{"formula": "copper metavanadate", "sg": "P-1, #2", "case": "gap: HSE06, wavelength: 589, thickness: 500", "xc": "r2SCAN+U", "calculated Kane energy at the minimum direct band gap [eV]": 0.10}